Calculated properties

Ba₂Br₅ (Ibam) ((001) biaxial strain, ε = -1.5%) was studied in r2SCAN (remark: doubtful), where its mean density of states in a window of roughly ±0.4 eV centred on EF equals 0.231 states/eV per atom.
Zr₂CdC (P6₃/mmc) was studied in MS2, where its mean density of states in a window of roughly ±0.2 eV centred on EF equals 0.652 states/eV per atom.